ZrPbO4 (C2/c), sulfur-on-oxygen substitution (S_{O}), site fraction 1/16 by r²SCAN → lattice constant a 7.619 Å, lattice constant b 11.37 Å, lattice constant c 5.316 Å, mean distance from the doped site to its 9 nearest neighbours 2.776 Å, change in volume per atom 8.547 %
Sn3Ge4 (P-1), thallium-on-tin substitution (Tl_{Sn}) (site 3 of 3), site fraction 1/12 by r²SCAN → lattice constant a 4.269 Å, lattice constant b 7.442 Å, lattice constant c 12.95 Å, mean distance from the doped site to its 4 nearest neighbours 2.678 Å, change in volume per atom 0.331 %
CrAu2 (I4/mmm) by r²SCAN → lattice constant a 3.460 Å, lattice constant c 8.518 Å
Ga7PAs2Sb4 (Imm2) by r²SCAN → lattice constant a 4.182 Å, lattice constant b 4.182 Å, lattice constant c 41.17 Å
CsGdZnTe3 (Cmcm), phosphorus-on-tellurium substitution (P_{Te}) (4-fold site), site fraction 1/18 by PBEsol → lattice constant a 4.323 Å, lattice constant b 16.78 Å, lattice constant c 11.44 Å, mean distance from the doped site to its 4 nearest neighbours 2.584 Å, change in volume per atom -2.360 %
SiO2 (P1) by r²SCAN → lattice constant a 4.918 Å, lattice constant b 7.086 Å, lattice constant c 7.094 Å
CaCoSi (P4/nmm), rhodium-on-cobalt substitution (Rh_{Co}), site fraction 1/8 by r²SCAN → lattice constant a 3.899 Å, lattice constant c 7.556 Å, mean distance from the doped site to its 4 nearest neighbours 2.347 Å, change in volume per atom 0.021 %
Zr2TiPtSi4 (Pm) by r²SCAN → lattice constant a 5.246 Å, lattice constant b 3.807 Å, lattice constant c 6.498 Å
Ag4Zn3 (P6/mmm), gold-on-silver substitution (Au_{Ag}) (14-fold site), with 25% gold by r²SCAN (remark: doubtful: the cells may differ in a second way, such as a distortion that only some of them made, so their differences needn't come from the stated change) → lattice constant a 4.941 Å, lattice constant c 5.378 Å, mean distance from the doped site to its 14 nearest neighbours 2.940 Å, change in volume per atom 0.721 %
Mg2IrZn2 (C2/c), gold-on-zinc substitution (Au_{Zn}), site fraction 1/12 by r²SCAN → lattice constant a 9.692 Å, lattice constant b 4.859 Å, lattice constant c 7.088 Å, mean distance from the doped site to its 12 nearest neighbours 2.808 Å, change in volume per atom 0.621 %
Sc2Ir2O7 (Fd-3m) by r²SCAN → lattice constant a 9.848 Å
In8P5As2Sb (Amm2) by r²SCAN → lattice constant a 8.542 Å, lattice constant b 8.538 Å, lattice constant c 12.07 Å
AgAlSiSe4 (I-4) by r²SCAN → lattice constant a 5.821 Å, lattice constant c 10.23 Å
Ca2PdAu (P4/mmm), sodium-on-calcium substitution (Na_{Ca}), site fraction 1/16 by r²SCAN → lattice constant a 3.567 Å, lattice constant c 7.035 Å, mean distance from the doped site to its 14 nearest neighbours 3.281 Å, change in volume per atom -0.496 %
YZr2Cu9 (R-3m) by r²SCAN → lattice constant a 5.019 Å, lattice constant c 24.24 Å
Ga5Al3Se7S (P3m1), phosphorus-on-selenium substitution (P_{Se}) (site 3 of 7), with 3.57% phosphorus by r2SCAN+D3(BJ) → lattice constant a 3.734 Å, lattice constant c 31.98 Å, mean distance from the doped site to its 3 nearest neighbours 2.313 Å, change in volume per atom -0.484 %